MgTe (space group R-3m) (uniaxially strained by +1% along [11-20]) was studied in r2SCAN+D3(BJ), where its strain energy per atom equals 0.358 meV per atom and its stress along the uniaxial loading direction (positive for tension) equals 0.348 GPa.
NaScCuAgCl6 (space group R3) was studied in HSEsol+SOC, where its cell volume per atom equals 23 A^3/atom.
Within CAM-B3LYP, CaGaAlS4 (space group P4/nbm) is found to have a C33 of 137.3 GPa, a C44 of 22.71 GPa, a Poisson's ratio (Hill) of 0.261, a longitudinal sound speed in the polycrystalline material of 5.083 km/s, a transverse elastic wave velocity in the polycrystal of 2.892 km/s and an elastic Debye temperature θD of 338.2 K.
NbZrAg (space group I4mm) was studied in optPBE-vdW, where its density of states N(E) averaged over approximately EF ± 0.2 eV equals 0.891 states/eV per atom and its average Fermi velocity equals 3.467 10⁵ m/s.